{"compound": "orthorhombic O4 V1 Zr1", "space_group": "Pmc21, No. 26", "method": "r²SCAN", "net magnetic moment [μB per atom]": 0.17}